According to N12, MgTiRh4Zn2 in P4/mmm (P4/mmm order with 33% unlike pairs) (remark: doubtful: it includes the strain energy of another functional's geometry) has an E_rel (reference: P4/mmm ordering, 100% unlike pairs) of 7.830 meV/atom.